Computed values

Calculations on the etch step (*O)2SiF2 + MeOH(g) → (*O)SiF2(OCH3) + *OH (MeOH breaking the Si-O back bond; once the site has reacted with 1 HF) on amorphous SiO2 with 4.1 OH per nm² (at the Si that starts bonded to F at 1.57, F at 1.58, O at 1.59 and O at 1.61 Å, whose 1.61 Å bond breaks, 1.45 nm² cell) with r2SCAN+rVV10 (remark: one patch of a glass that a learned potential made; one site of one small amorphous model; the surface is metastable, as it has a lower form; charges from the smooth valence density) yield a total Bader charge of the atoms that came from the gas (at the transition state) of -0.04 e and a total Bader charge of the atoms that came from the gas (with the products adsorbed) of -0.08 e.

With r2SCAN+rVV10, we obtain for the etch step (*N)2Si(OH)2 + H2O(g) → (*N)Si(OH)3 + *NH (H2O breaking the Si-N back bond, with a neighbouring group of the surface as the proton's relay; once the site has reacted with 1 H2O; the site also has a dative bond to *NH2) on β-Si3N4(0001) slab capped with 6.0 NH2/nm² and 6.0 NH/nm² (1.50 nm² cell) (remark: other bonds change too; charges from the smooth valence density) a total Bader charge of the atoms that came from the gas (with the products adsorbed) of -0.35 e.